Simulation summary

When a surface Rh atom (bonded to 9 Rh, and to C of the adsorbate; 0.1 Å above the adsorbate-free surface's top heavy atom; one of 3 alike) beside reacted Co(CO)3(NO) (split into C2CoNO3 (on Rh) and CO (on Rh)) on clean Rh(111) surface (areal coverage of 1.01 per square nanometer) is calculated with PBEsol ΔSCF on r²SCAN+rVV10 geometries (remark: its lab check passed, but had no case like this; other products may be lower), the core-level Rh 3d5/2 binding energy (from the Fermi level, calibrated to one measured line) is 306.90 eV and the core-level Rh 3d5/2 binding-energy shift (relative to the substrate's own line) is -0.32 eV.